First-principles data

ZnSnSbP (#24); r²SCAN+rVV10; magnetic moment: 0.0 μB/atom
Ca2In (Pnma); r²SCAN+rVV10; magnetic moment: 0.0 μB/atom